DFT results

* HfZrO4 [Pc], C on O's site next to F on O's site, an ordered alloy, in its lowest form at each charge: DD-r2SCAN (remark: the supercell may bias an open shell's anisotropy; not checked against measurements) slope of defect formation energy vs. (001) biaxial tensile strain, charge state -2, Fermi level at VBM -138 meV/%, formation energy strain slope, uniaxial tension ∥ [100], q = -2, E_F − E_VBM = 0 32 meV/%
* indium gallium zinc oxide [P2/m], Ga-Zn pair (GaZn–ZnGa), ordered cations, ground-state configuration in each charge state: HSEsol (remark: the supercell may bias an open shell's anisotropy; not checked against measurements) slope of defect formation energy vs. (001) biaxial tensile strain, charge state +1, Fermi level at VBM 32 meV/%, formation energy strain slope, uniaxial tension ∥ [100], q = +1, E_F − E_VBM = 0 4 meV/%
* alpha-quartz SiO2 [P3221], Tc on Si's site, in its lowest form at each charge: r²SCAN (remark: the supercell may bias an open shell's anisotropy; not checked against measurements) slope of defect formation energy vs. (001) biaxial tensile strain, charge state +1, Fermi level at VBM -5 meV/%, strain derivative of the defect formation energy for uniaxial stress along [100] (tensile strain positive), charge state +1, E_F at the VBM, minimum over defect orientations -10 meV/%, max ∂E_form/∂ε for [100] uniaxial stress, tension positive, maximum taken over orientations, charge state q = +1, ε_F = VBM 13 meV/%
* sinoite (disilicon dinitride oxide), B-for-Si substitution (BSi), ground-state structure at each charge state q: r²SCAN (remark: the supercell may bias an open shell's anisotropy; not checked against measurements) slope of defect formation energy vs. (001) biaxial tensile strain, charge state +1, Fermi level at VBM 201 meV/%, formation energy strain slope, uniaxial tension ∥ [100], q = +1, E_F − E_VBM = 0 85 meV/%